Calculated properties

Formula & Symmetry & System & Method & Remark & Result & measured \\
\hline
platinum disulfide & - & 2D slab, bilayer, parallel stacking, S over Pt & HSE06@PBE & - & electron affinity 4.5 eV & - \\
wurtzite aluminum antimonide & - & - & r2SCAN & - & density 4.179 g/cm³; mean distance to the nearest neighbour 2.675 Å; lattice constant a 4.359 Å; lattice constant c 7.185 Å; mean distance from Al to its 4 nearest neighbours 2.678 Å & AlSb (F-43m): density 4.26 g/cm³ (300 K) \\
CdZnSeS & P-4m2 & 4 + 4 superlattice & PBEsol & - & volume 24 Å³/atom & - \\
Ga2TeSe & - & sheet, two layers, turned 180°, Te over a hollow & HSE06@PBE & doubtful & electron affinity 4.2 eV & - \\